DFT results

PbCu₄Pt₃ (P1̄, no. 2) was studied in SevenNet-l3i5 (machine-learned potential), where its volume equals 15 Å³ per atom.
Mo₃Ta₄ (P6/mmm, no. 191) was studied in HSE06, where its volume equals 17 Å³ per atom.
Within BEEF-vdW, GaZr₄Hf₂Sb₂ (Amm2, no. 38) is found to have a volume of 22 Å³ per atom.
Ti3Fe5RuSi3 (Imm2) was studied in SevenNet-l3i5 (machine-learned potential), where its volume equals 12 Å³ per atom.